Computed values

At the r²SCAN level, ScAlWO₆ (P3̄1c) shows a hole mass (in the ab plane) of 7.4 m_e and a hole mass (along c) of 1.2 m_e.
At the r²SCAN level, Na₂CdTiO₄ (I4̄) shows a hole mass (in the ab plane) of 4.3 m_e and a hole mass (along c) of 6.9 m_e.
At the r²SCAN+rVV10 level, InSnICl₂ (P1) shows a hole mass (at 8° from the normal to the bc plane) of 0.58 m_e, a hole mass (at 7° from [011]) of 0.77 m_e and a hole mass (at 8° from [01−1]) of 0.82 m_e.
At the r²SCAN+rVV10 level, C₁₈H₁₄ClN₃ (P1̄) shows a hole mass (at 6° from b) of 2.2 m_e and a hole mass (at 16° from a) of 3.1 m_e.
At the r²SCAN level, Mg6MnN5 (P63/mcm) shows a hole mass (in the ab plane) of 20 m_e.
According to r²SCAN+rVV10, RbLiHgSe2 (I-4m2) has a hole mass (in the ab plane) of 2.0 m_e and a hole mass (along c) of 0.26 m_e.
According to r²SCAN, Li₂CuCl₃ (Imm2) has a hole mass (along a) of 1.8 m_e.
At the r²SCAN level, RbNaAs₂O₆ (C2/c) shows a hole mass (at 4° from the normal to the bc plane) of 9.1 m_e, a hole mass (at 4° from c) of 18 m_e and a hole mass (along b) of 40 m_e.
According to r²SCAN+U+rVV10, C2H18MnN2O12S2 (P-1) has a hole mass (at 8° from b) of 18 m_e.
According to r²SCAN+rVV10, K₂AgZnCl₅ (Cmc2₁) has a hole mass (along a) of 1.6 m_e and a hole mass (along c) of 14 m_e.
According to r²SCAN+rVV10, Cs₃TaSe₄ (Pnma) has a hole mass (along a) of 4.0 m_e, a hole mass (along b) of 4.9 m_e and a hole mass (along c) of 14 m_e.
At the r²SCAN level, YTiO₃F (C2/m) shows a hole mass (along b) of 1.8 m_e and a hole mass (along a) of 5.3 m_e.